DFT results

## Si(110) surface with all other surface sites capped by H, reaction SiH3* + H* → SiH2* + H2(g) (elimination from an adsorbed fragment; the group's H leaves with the other site's H) at two bonded surface atoms (Si-SiH3 and Si-H), 1.25 nm² surface cell
RPBE//r2SCAN+rVV10 results
remark: not checked against measurements
activation energy E_a: 2.47 eV